Computed values

| Formula | Case | Functional | Remark | Result |
|---|---|---|---|---|
| α-cristobalite SiO2(101) with 4.9 single silanols per nm² | reaction O-AlEt2* + H2 → O-AlHEt* + C2H6 (co-reactant's ligand exchange; following O-H* + AlEt3 → O-AlEt2* + C2H6; the grafted Al is bonded to one O and one OH of the surface), 1.63 nm² cell | r2SCAN+rVV10 | charges from the smooth valence density | Bader atomic charge on the reacting Al centre at the saddle point 2.36 e; Bader atomic charge on the reacting C centre at the saddle point -0.49 e |
| amorphous Al2O3 with 7.2 F per nm² | ligand transfer F* + HBr → Br* + HF, which hands Br to a top Al atom (originally bonded to 2 O and 2 F), 1.11 nm² cell | r2SCAN+rVV10 | one patch of a glass that a learned potential made; the surface is metastable, as it has a lower form | QTAIM charge of the reacting Al atom in the transition state 2.59 e; QTAIM charge of the reacting F atom in the transition state -0.80 e; QTAIM charge of the reacting H atom in the transition state 0.50 e; QTAIM charge of the reacting Br atom in the transition state -0.54 e |
| 6-fold site of α-AlF$_3$(01$\bar{1}$2) | ligand transfer F* + SiCl(CH3)3 → Cl* + SiF(CH3)3, which hands Cl to a top Al atom (originally bonded to 6 F), lateral cell area of 1.92 nm² | r2SCAN+rVV10 | - | QTAIM charge of the reacting Al atom in the transition state 2.63 e; QTAIM charge of the reacting F atom in the transition state -0.89 e; QTAIM charge of the reacting Si atom in the transition state 2.88 e; QTAIM charge of the reacting Cl atom in the transition state -0.75 e |
| bare AlN(10$\bar{1}$0) | reaction PH3(g) → PH2* + H* (dissociative adsorption; PH2 goes to the Al atom and H to the N atom) at two bonded surface atoms (bare Al and bare N), periodic cell with a 1.23 nm² cross section | r2SCAN+rVV10 | charges from the smooth valence density | Bader atomic charge on the reacting Al centre at the saddle point 2.37 e; Bader atomic charge on the reacting N centre at the saddle point -2.20 e; Bader atomic charge on the reacting P centre at the saddle point 0.52 e; Bader atomic charge on the reacting H centre at the saddle point 0.14 e |
| Au(111) surface, no adsorbates or surface termination groups | reaction AlMe3 → AlMe2* + Me* (dissociative adsorption), 1.16 nm² slab cell | r2SCAN+rVV10 | - | Bader net atomic charge on the reacting Al atom, transition state 2.25 e; Bader net atomic charge on the reacting C atom, transition state -0.18 e |
| hydroxylated anatase TiO2(001), with 4.7 terminal OH per nm² | reaction O-H* + AlMe2(OiPr) → O-AlMe(OiPr)* + CH4 (first ligand exchange), 1.28 nm² cell | r2SCAN+rVV10 | - | Bader net atomic charge on the reacting Al atom, transition state 2.50 e; Bader net atomic charge on the reacting C atom, transition state -0.66 e |